Simulation summary

formula  symmetry  theory  total magnetic moment per atom [μB/atom]
chalcopyrite CdSnP2  I-42d  r2SCAN+rVV10  0.00
NH4Al6(C3H6ON5)F20·H2O  P1  r2SCAN+rVV10  0.00
SnHfTe₃  Fddd  r2SCAN  0.00
ZnAl$_2$As$_2$Se  Cmc2$_1$  r2SCAN+rVV10  0.00